DFT results

The gallium self-interstitial in zincblende gallium phosphide (No. 216) (charge +2, spin 1/2, about Td symmetry, nucleus: P with 5 Ga at 2.41 to 2.46 Å, 2.41 Å from the atom with the most spin, mean of 4 alike) was studied in DFT-HSE06 (remark: the isotropic part lacks core polarization), where its isotropic ³¹P hyperfine coupling a equals 80.7 MHz and its axial ³¹P hyperfine coupling b (A∥ = a + 2b) equals 6.56 MHz. A phosphorus dopant on a silicon site next to a phosphorus dopant on a silicon site in α-quartz silica (No. 154) (charge +1, spin 1/2, about C1 symmetry, nucleus: P with 4 O at 1.56 to 1.93 Å, part of the defect and with the most spin) was studied in r²SCAN on HSE06 geometries (remark: this charge is never the stable one; the isotropic part lacks core polarization), where its isotropic ³¹P hyperfine coupling a equals 3644 MHz and its axial ³¹P hyperfine coupling b (A∥ = a + 2b) equals 153 MHz. A phosphorus dopant on a silicon site next to a fluorine dopant on a carbon site in 4H-silicon carbide (4H polytype, charge +1, spin 1/2, on the hexagonal site of Si and the quasi-cubic site of C, about C1 symmetry, nucleus: P with 3 C at 1.84 to 1.87 Å, part of the defect, 3.23 Å from the atom with the most spin) was studied in DFT-HSE06 (remark: the isotropic part lacks core polarization), where its isotropic ³¹P hyperfine coupling a equals 583 MHz and its axial ³¹P hyperfine coupling b (A∥ = a + 2b) equals 31.4 MHz. Within PBEsol on HSE06 geometries, a phosphorus–indium divacancy in zincblende indium phosphide (No. 216) (charge -1, spin 1/2, about C3v symmetry, nucleus: P with 4 In at 2.53 to 2.61 Å, 2.53 Å from the atom with the most spin, mean of 6 alike) (remark: this charge is never the stable one; the isotropic part lacks core polarization; in a test radical the isotropic part was over 25% off the all-electron value) is found to have an isotropic ³¹P hyperfine coupling a of 10.1 MHz and an axial ³¹P hyperfine coupling b (A∥ = a + 2b) of 5.99 MHz. A phosphorus dopant on a nitrogen site in wurtzite aluminum nitride (charge +1, spin 1/2, about C3v symmetry, nucleus: P with 4 Al at 2.22 to 2.42 Å, part of the defect and with the most spin) was studied in PBEsol on HSE06 geometries (remark: the isotropic part lacks core polarization; in a test radical the isotropic part was over 25% off the all-electron value), where its isotropic ³¹P hyperfine coupling a equals 77.2 MHz and its axial ³¹P hyperfine coupling b (A∥ = a + 2b) equals 176 MHz. A silicon vacancy next to a phosphorus dopant on a germanium site in zincblende SiGe (No. 216) (an ordered alloy, charge -1, spin 1, about C3v symmetry, nucleus: P with 3 Si at 2.30 Å, part of the defect, 3.72 Å from the atom with the most spin) was studied in DFT-HSE06 (remark: the ground state is unsure; the isotropic part lacks core polarization), where its isotropic ³¹P hyperfine coupling a equals -10.7 MHz and its axial ³¹P hyperfine coupling b (A∥ = a + 2b) equals 0.02 MHz. P on Si's site next to a vacancy of N in β-Si3N4 (P63/m) (charge -3, spin 1/2, on the N site with 3 Si at a mean 1.74 Å, about Cs symmetry, nucleus: P with 2 Si at 2.16 Å, part of the defect and with the most spin) was studied in r²SCAN on HSE06 geometries (remark: its atoms moved far from the named sites; the isotropic part lacks core polarization), where its isotropic ³¹P hyperfine coupling a equals 1220 MHz and its axial ³¹P hyperfine coupling b (A∥ = a + 2b) equals 185 MHz.